First-principles data

Task: estimate the HSE06+SOC result for 1T-titanium(IV) selenide.
Answer: intrinsic charge-carrier density (ni, 300 K) 1.2e+20 per cm³, intrinsic charge-carrier density (ni, 600 K) 1.5e+20 per cm³ and intrinsic charge-carrier density (ni, 900 K) 2.1e+20 per cm³

Q: What does r²SCAN+SOC give for TbTlTe2 in R-3m, rhombohedral (remark: The undoped crystal's own electrons and holes change the coefficient by 10 μV/K or more up to 10¹⁸ per cm³ at 900 K, and the second set's often at heavier doping and lower temperature too. Those values hang on the gap, and on giving electrons and holes the same relaxation time. r2SCAN usually makes a gap too narrow. In the DFT code and without spin-orbit coupling, HSE06 gives these bands a gap of 0.94 eV)?
A: The intrinsic charge-carrier density (ni, 600 K) is 9.2e+16 per cm³ and the intrinsic charge-carrier density (ni, 900 K) is 1.3e+18 per cm³.

Q: What does r²SCAN+SOC give for Bi2Ge3Te6 in R-3m, rhombohedral (remark: The undoped crystal's own electrons and holes change the coefficient by 10 μV/K or more up to 10¹⁸ per cm³ at 300 K, up to 10²⁰ at 600 K and up to 10²⁰ at 900 K, and the second set's often at heavier doping and lower temperature too. Those values hang on the gap, and on giving electrons and holes the same relaxation time. r2SCAN usually makes a gap too narrow. HSE06 gives these bands a gap of 0.18 eV)?
A: The intrinsic charge-carrier density (ni, 300 K) is 1.1e+18 per cm³, the intrinsic charge-carrier density (ni, 600 K) is 1.4e+19 per cm³ and the intrinsic charge-carrier density (ni, 900 K) is 4.4e+19 per cm³.

Task: estimate the HSE06+SOC result for HfSiSe in P4/nmm.
Answer: intrinsic charge-carrier density (ni, 300 K) 6.2e+20 per cm³, intrinsic charge-carrier density (ni, 600 K) 6.5e+20 per cm³ and intrinsic charge-carrier density (ni, 900 K) 7.1e+20 per cm³

Task: estimate the HSE06+SOC result for ZnCu2SiTe2Se2 in Fmm2, orthorhombic.
Answer: intrinsic charge-carrier density (ni, 600 K) 4.7e+15 per cm³ and intrinsic charge-carrier density (ni, 900 K) 1.8e+17 per cm³

Q: What does HSE06+SOC give for PbO2 in C2/m?
A: The intrinsic charge-carrier density (ni, 600 K) is 5.4e+16 per cm³ and the intrinsic charge-carrier density (ni, 900 K) is 1.3e+18 per cm³.

Q: What does r²SCAN+SOC give for TiZr2Mg3N6 in C2/m, monoclinic (remark: The undoped crystal's own electrons and holes change the coefficient by 10 μV/K or more up to 10¹⁸ per cm³ at 900 K, and the second set's often at heavier doping and lower temperature too. Those values hang on the gap, and on giving electrons and holes the same relaxation time. r2SCAN usually makes a gap too narrow. HSE06 gives these bands a gap of 1.72 eV)?
A: The intrinsic charge-carrier density (ni, 600 K) is 2.5e+15 per cm³ and the intrinsic charge-carrier density (ni, 900 K) is 2e+17 per cm³.

Q: What does r²SCAN+SOC give for Al2CaC2 in P-3m1, trigonal (remark: The undoped crystal's own electrons and holes change the coefficient by 10 μV/K or more up to 10¹⁸ per cm³ at 900 K, and the second set's often at heavier doping and lower temperature too. Those values hang on the gap, and on giving electrons and holes the same relaxation time. r2SCAN usually makes a gap too narrow. HSE06 gives these bands a gap of 1.59 eV)?
A: The intrinsic charge-carrier density (ni, 600 K) is 2.8e+15 per cm³ and the intrinsic charge-carrier density (ni, 900 K) is 2.1e+17 per cm³.

Task: estimate the HSE06+SOC result for Pd3S in Cmcm.
Answer: intrinsic charge-carrier density (ni, 300 K) 1.1e+21 per cm³, intrinsic charge-carrier density (ni, 600 K) 1.2e+21 per cm³ and intrinsic charge-carrier density (ni, 900 K) 1.4e+21 per cm³

Q: What does r²SCAN+SOC give for Sr3TeS2 in P-3m1?
A: The intrinsic charge-carrier density (ni, 900 K) is 2.3e+15 per cm³.

Q: What does HSE06+SOC give for AlCo2Ta2Sb in I-42d, tetragonal?
A: The intrinsic charge-carrier density (ni, 600 K) is 4.8e+14 per cm³ and the intrinsic charge-carrier density (ni, 900 K) is 8.9e+16 per cm³.

Task: estimate the r²SCAN+SOC result for CdZnTe2 in P-4m2.
Answer: intrinsic charge-carrier density (ni, 600 K) 1.3e+14 per cm³ and intrinsic charge-carrier density (ni, 900 K) 1.2e+16 per cm³